At the r2SCAN+rVV10 level, the (100) surface of CoPSe (P21/c) (16.6 Å film) shows a surface energy of 0.86 J m⁻².
According to LDA, the (110) surface of AgZn2Ga (P4/mmm) (4.8 Å film) (remark: doubtful: it includes the strain energy of another functional's geometry) has a surface energy of 0.74 J m⁻².
According to HSE12, the (001) surface of NiCu2Sn4 (C2/m) (15.4 Å film) (remark: doubtful: it includes the strain energy of another functional's geometry) has a surface energy of 0.74 J m⁻².
According to r2SCAN+rVV10, the (001) surface of ZnWO4 (P21/c) (5.1 Å film) has a surface energy of 1.03 J m⁻².
According to MEAM (force field), the (001) surface of Ti3V (Cmcm) (8.5 Å film) has a surface energy of 2.43 J m⁻².
At the PET-OMat-S (machine-learned potential) level, BiLiSr (100) (Pnma) (film thickness 12.1 Å) (remark: doubtful: the cells may differ in a second way, such as a distortion that only some of them made, so their differences needn't come from the stated change) shows a surface energy of 0.68 J m⁻².
According to r²SCAN, AsCaPt (11-20) (P-6m2) (film thickness 6.3 Å) has a surface energy of 1.15 J m⁻².
At the PET-OMat-S (machine-learned potential) level, the (100) surface of SrCu2Si2 (I4/mmm) (4.1 Å film) shows a surface energy of 0.94 J m⁻².
At the r2SCAN+rVV10 level, Co5NbSc4 (110) (P4/mmm) (film thickness 8.7 Å) (remark: doubtful: it includes the strain energy of another functional's geometry) shows a surface energy of 2.17 J m⁻².
At the r²SCAN level, Ni3Pd (11-20) (R-3m) (film thickness 3.9 Å) shows a surface energy of 2.06 J m⁻².
According to HSE, AlMnSi (001) (P4/nmm) (film thickness 5.7 Å) (remark: doubtful: it includes the strain energy of another functional's geometry) has a surface energy of 1.35 J m⁻².
At the r²SCAN level, RhSi2Y2 (100) (P4/mbm) (film thickness 6.5 Å) shows a surface energy of 1.58 J m⁻².